Simulation summary

Calculations on Co_i diffusion in rutile germanium(IV) oxide (path: the lowest for long-range travel along one line, charge +3) with HSE06 (remark: a change of spin could lower the barrier; a rival form or path lies close; not checked against measurements) yield a ΔVm (> 0 if the migration barrier rises under compression) of -1.5 Å^3, a dE_m/dε for in-plane biaxial strain, (001) plane (ε > 0 in tension) of 380 meV/%, a (∂Em/∂ε)_min over orientations, uniaxial stress along [100], tension positive of 93 meV/% and a (∂Em/∂ε)_max over orientations, uniaxial stress along [100], tension positive of 116 meV/%.

With HSE06, we obtain for Au_i diffusion in wurtzite beryllium monoxide [P63mc, No. 186] (path: the lowest for long-range travel within one plane, charge +1) (remark: a rival form or path lies close; not checked against measurements) a ΔVm (> 0 if the migration barrier rises under compression) of 1.8 Å^3, a dE_m/dε for in-plane biaxial strain, (001) plane (ε > 0 in tension) of 97 meV/%, a (∂Em/∂ε)_min over orientations, uniaxial stress along [100], tension positive of 1 meV/% and a (∂Em/∂ε)_max over orientations, uniaxial stress along [100], tension positive of 86 meV/%.